Task: estimate the r2SCAN+D3(BJ)-ATM result for Mg2Pt2ZnIn (P-4m2) (at 8 GPa).
Answer: density of states within about 0.2 eV of the Fermi level 0.382 states/eV per atom

Task: estimate the HSE03 result for Mn6NiBi2 (P-62m).
Answer: density of states within about 0.2 eV of the Fermi level 0.190 states/eV per atom and largest spin moment on one atom 4.477 μB

Task: estimate the r2SCAN result for Y3RuSn3Ge2 (P-62m) (+1.5% uniaxial strain along [1-100]).
Answer: density of states within about 0.2 eV of the Fermi level 0.479 states/eV per atom, energy relative to the unstrained cell -1.925 meV/atom and uniaxial stress, positive in tension -0.986 GPa

Task: estimate the PBEsol result for Nb8Co (Fmmm) (at 4 GPa).
Answer: density of states within about 0.2 eV of the Fermi level 0.947 states/eV per atom and largest spin moment on one atom 0.112 μB

Q: What does r2SCAN give for Fe5Ge (P4/mmm)?
A: The density of states within about 0.2 eV of the Fermi level is 0.522 states/eV per atom, the spin polarisation near the Fermi level is -35.27 %, the shear modulus (Hill average) is 62.07 GPa, the Young's modulus (Hill average) is 164.4 GPa, the elastic constant C11 is 195.8 GPa and the elastic constant C12 is 145.3 GPa.

Q: What does MS-B86bl give for Hf3Zr2N4 (C2/m) (at 5 GPa)?
A: The density of states within about 0.2 eV of the Fermi level is 0.346 states/eV per atom.

Q: What does HSE06 give for Ta4IrAg3 (Pmmm)?
A: The density of states within about 0.2 eV of the Fermi level is 0.589 states/eV per atom.

Q: What does rVV10 give for LaAgAuGa2 (P4/nmm) (on the lattice of LaRhAuGa2)?
A: The density of states within about 0.2 eV of the Fermi level is 0.636 states/eV per atom.